Calculated properties

[r2SCAN with HSE06 band edges] BiBaBS4 (space group C2/m), substitutional N on the S site, Wyckoff 8j, x = 0.14, y = 0.25, z = 0.57 (remark: further charges may be stable): (+/-) charge transition level above the VBM = 0.84 eV, (+/-) charge transition level below the CBM = 1.95 eV